Within SCAN+rVV10, the neutral Ta vacancy (V_Ta) (site 2 of 3) in Ta3Mo in #51 (32-atom supercell) is found to have a density of states within about 0.4 eV of the Fermi level of 0.910 states/eV per atom.